r2SCAN with HSE06 band edges gives O_i in 2H delafossite cuprous aluminate (growth conditions most conducive to defect formation) (remark: further charges may be stable) a formation energy in the 0 charge state with the Fermi level at the valence band maximum of 2.00 eV, a formation energy in the -1 charge state with the Fermi level at the valence band maximum of 4.11 eV and a formation energy in the -2 charge state with the Fermi level at the valence band maximum of 6.64 eV.
hybrid DFT (HSE06) predicts that Zn_i in anatase (titania) (remark: further charges may be stable) has a (2+/+) double donor level above the valence band of 3.66 eV, a (2+/+) double donor level below the conduction band of 0.02 eV, a (+/0) donor level above the valence band of 3.68 eV and a (+/0) donor level below the conduction band of 0.00 eV.
hybrid DFT (HSE06) gives interstitial H next to interstitial H in HfZrO4 (space group Pc) (an ordered alloy) a pair binding energy ((H_i–H_i)•• from H_i• + H_i•, positive if bound) of -0.14 eV, a pair binding energy ((H_i–H_i)× from H_i′ + H_i•, positive if bound) of 0.27 eV and a pair binding energy ((H_i–H_i)′′ from H_i′ + H_i′, positive if bound) of 0.35 eV.
r2SCAN with HSE06 band edges predicts that Y on Ga's site in Y3Ga5O12 (space group Ia-3d) (site 16a at 0 0 0) has a (+/0) donor level above the valence band of 0.80 eV and a (+/0) donor level below the conduction band of 4.55 eV.
DFT (r2SCAN) predicts that the (100) surface of Sr3AlHO4 (space group I4/mcm) (ending in Sr over 2 O) has a specific surface energy of 1.1 J m⁻².
r2SCAN with HSE06 band edges gives N_O in barium hydroxybromide (space group Pnma, No. 62) (growth conditions most conducive to defect formation) a defect formation energy at mid-gap of 3.33 eV.
hybrid DFT (HSE06) predicts that a randomly mixed alloy of Zr0.256Ti0.744S2 (space group P-3m1, No. 164) has a calculated energy gap of 0.9 eV.
r2SCAN+rVV10 with HSE06 band edges gives F_Se in GeSiSe3 (space group C2/m, No. 12) (4i site at (0.31, 0, 0.12)) a (+/0) donor level above the valence band of 0.70 eV, a (+/0) donor level below the conduction band of 0.84 eV, a (0/-) acceptor level above the valence band of 0.71 eV and a (0/-) acceptor level below the conduction band of 0.83 eV.
hybrid DFT (HSE06) gives the (1 1 3) facet of Ag2CdSiTe2Se2 (space group Fmm2, No. 42) (Ag-terminated, with Se beneath, from the bulk band edges) a valence band maximum below the vacuum level of 5.5 eV.
DFT (r2SCAN) gives the (210) surface of Sc2MnRh5B2 (space group P4/mbm) (ending in ScRh2 (out of Sc2MnRh3) over Sc and, on the other side, ending in ScMnRh (out of Sc2MnRh3) over Sc) a mean surface excess energy per unit area of 2.26 J m⁻² and an average isotropic surface stress (positive = tensile) of 1.5 N/m.
r2SCAN+U gives a randomly mixed alloy of Mg0.5Ni0.5O (space group Fm-3m, No. 225) a formation energy of -2.1 eV per atom.
DFT (r2SCAN) gives neutral V_Ba in BaSiB2Se6 (space group P1, No. 1) (under barium-rich conditions) a ΔM_net of 0.0 μB.
DFT (r2SCAN) predicts that the (0 0 1) facet of Sr4Sn3O10 (space group I4/mmm, No. 139) (O-terminated, with Sr beneath) has a directionally averaged tensile surface stress of 1.3 N/m.
DFT (r2SCAN) gives the (0 0 1) facet of lead fluoride sulfate (space group C2/c, No. 15) (Pb-terminated, with O beneath) a directionally averaged tensile surface stress of 0.2 N/m.
r2SCAN+U gives the (001) surface of Ba2LaMoO6 (space group C2/m) (ending in half a plane of La over O, from the bulk band edges) (remark: The ionisation energy lies outside the usual range, so it may be wrong) a CBM depth below vacuum of 0.5 eV.
DFT (r2SCAN) predicts that the (0 0 1) facet of ZnRhF5 (space group C2/c, No. 15) (terminated by half a layer of Rh, with F beneath, from the bulk band edges) has a CBM depth below vacuum of 6.3 eV.
DFT (r2SCAN) predicts that BiO2 (space group C2/c) has an E_hull of 0.0 meV atom⁻¹, a cohesive energy (E_coh) of 3.75 eV per atom, a crystallographic density Dx of 9.34 g/cc and a formation energy per atom including spin-orbit coupling of -0.942 eV per atom.
r2SCAN with HSE06 band edges predicts that Mg on Al's site in Al5As3S3 (space group Pmm2) (site 2g at 0 0.35 0.03) (remark: further charges may be stable) has an emission bandwidth at room temperature for electron capture by a center of charge 0 of 0.47 eV.
DD-RSH-CAM gives V_F in BABF (space group P-62c, No. 190) (remark: further charges may be stable) a (+/0) donor level above the valence band of 8.01 eV, a (+/0) donor level below the conduction band of 2.94 eV, a (0/-) acceptor level above the valence band of 8.34 eV and a (0/-) acceptor level below the conduction band of 2.61 eV.
hybrid DFT (HSE06) gives a N_i-F_C pair in 4H-silicon carbide (remark: F_C–N_i can rearrange into a lower defect; N_i can rearrange into a lower defect) a pair binding energy ((F_C–N_i)• from F_C• + N_i×, positive if bound) of 4.04 eV.
r2SCAN+rVV10 with HSE06 band edges gives Ta_Zr in 1T-zirconium(IV) sulfide (growth conditions most conducive to defect formation) (remark: further charges may be stable) a defect formation energy at mid-gap of 0.09 eV.
r2SCAN with HSE06 band edges predicts that N_O in low clinoenstatite magnesium metasilicate (Wyckoff site 4e at 0.39, 0.22, 0.51, growth conditions giving the lowest defect formation energy) has a defect formation energy at mid-gap of 1.70 eV.
r2SCAN+rVV10 gives GaTeI (space group Pmn2_1, No. 31) an area-normalized exfoliation energy of 15.3 meV/Å², a per-atom exfoliation energy of 63 meV atom⁻¹ and an ionisation energy I of the free-standing layer of 6.04 eV.
DFT (r2SCAN) predicts that a self-trapped electron in K4Er3ScO8 (space group R-3m) has a polaron stabilization energy of 0.35 eV, a level position below the CBM of 1.49 eV and a lattice distortion energy of 1.14 eV.
r2SCAN+rVV10 predicts that the (1 0 0) facet of Rb2CuBr3 (space group Pnma, No. 62) (Rb-terminated, with Br and Br beneath) has an ESS − EV (filled surface states) of 0.21 eV and a directionally averaged tensile surface stress of 0.1 N/m.
DFT (r2SCAN) gives the (1 0 1) facet of Ga2GeS (space group I-42d, No. 122) (terminated by half a layer of Ga, with S, Ga and S beneath, from the bulk band edges) a CBM depth below vacuum of 3.8 eV.
DFT (r2SCAN) gives electron self-trapping in black zinc diphosphide (remark: no self-trapped carrier was found) a polaron stabilization energy of 0.00 eV.
r2SCAN+rVV10 gives Pd2ZrTe3 (space group P2_1/m, No. 11) a NN Pd–Te separation of 2.65 Å and a NN Zr–Te separation of 2.84 Å.
hybrid DFT (HSE06) gives C on O's site next to a vacancy of O in alpha-quartz SiO2 (space group P3221) (remark: C_O–v_O(0) has rearranged away from the named sites) a pair binding energy (Fermi energy at mid-gap, positive if bound) of 0.99 eV and a pair binding energy (neutral defects, positive if bound) of 0.99 eV.
DFT (r2SCAN) predicts that YRu2Si2 (space group I4/mmm, No. 139) has a formation energy of -1.0 eV per atom.
r2SCAN+rVV10 with HSE06 band edges predicts that V_Se in Sb2SeS2 (space group Pnma, No. 62) (growth conditions most conducive to defect formation) (remark: further charges may be stable; By its imaginary polar vibration the perfect crystal would distort at 0 K, and these numbers are for the undistorted form) has a formation energy in the +2 charge state with the Fermi level at the valence band maximum of 0.59 eV, a formation energy in the +1 charge state with the Fermi level at the valence band maximum of 0.91 eV and a formation energy in the 0 charge state with the Fermi level at the valence band maximum of 0.93 eV.
DFT (r2SCAN) gives the (1 1 1) facet of L12 Zr3Al (Zr3Al-terminated, with Zr3Al beneath) a directionally averaged tensile surface stress of 1.1 N/m.